Simulation summary

We ran r2SCAN on r2SCAN+rVV10 geometries on a t-Hf0.5Zr0.5O2 (101) slab in vacuum (P42/nmc, 6 cation layers) (indices on a 3.6×3.6×5.2 Å cell, alternating Hf and Zr planes, no adsorbates, 1 Ba substituting Hf plus 1 O vacancy per 45 Å² supercell, dopants in the mid-film layers) (remark: not checked against measurements; includes the doped film's leaving its phase) and found that its solution energy per barium atom from rock-salt BaO, releasing monoclinic HfO2 is 0.052 eV per Ba and its magnitude of the doping-induced change in the vacuum-level step is 0.37 eV.